crystal & symmetry & system & theory & remark & result \\
\hline
IrCo7Ni2 & C2/m & - & GGA-PBEsol & - & volume 10.9 Å^3/atom \\
Hf2Zr2MoC5 & R3m & - & rev-vdW-DF2 & - & D(E) averaged from about 0.4 eV below to about 0.4 eV above EF 0.242 states/eV per atom \\
ordered W0.8Mo0.2S1.4Se0.6 & Cm & - & r²SCAN+D3(BJ) & doubtful & effective mass of electrons 0.60 m_0 \\
ordered Cd0.25Hg0.5Zn0.25S & I-42m & - & SevenNet-0 (machine-learned potential) & without LO-TO splitting & maximum zone-center phonon frequency (no LO-TO splitting) 274 cm⁻¹ \\
SrIrCuO5 & C2/c & - & MACE-MPA-0 (machine-learned potential) & - & frequency of the lowest Γ-point optical mode (negative values denote imaginary frequencies) 49.65 cm⁻¹ \\
KHO & P21/c & (010)-oriented surface, film thickness 5.9 Å & optB88-vdW & - & E_vac − E_VBM 3.76 eV \\
ilmenite CdSnO3 & R-3 & Fe substituting for Sn, 1 in 8 & HSE & - & theoretical occupied-unoccupied gap 0.000 eV; net spin magnetization integrated over the cell 4 μ_B; largest local magnetic moment (spin contribution) 3.745 μ_B \\
InGa2Al2P5 & Cm & (010) surface, 5.9 Å film & r²SCAN+SOC & doubtful: it includes the strain energy of another functional's geometry & surface formation energy 0.96 J/m² \\